Computed values

At the PBE+D3(BJ) level, HfVPtTe6 in P3m1 (+0.75% biaxial strain in the (0001) plane) shows a length of lattice vector a of 3.932 angstrom, a unit-cell parameter c of 17.65 angstrom, a mass per unit volume of 8.364 g cm⁻³, an average nearest-neighbor distance of 2.761 angstrom, a shortest Pt–neighbor distance in the first coordination shell of 2.671 angstrom and a longest Pt–X distance (X = first-shell neighbor) of 2.676 angstrom.
At the PBE level, Sc2InAlN4 in P2/m (+0.75% uniaxial strain along [001]) shows a length of lattice vector a of 5.411 angstrom, a b of 3.181 angstrom, a unit-cell parameter c of 5.560 angstrom, a mass per unit volume of 5.310 g cm⁻³, an average nearest-neighbor distance of 2.205 angstrom and a shortest Sc–neighbor distance in the first coordination shell of 2.203 angstrom.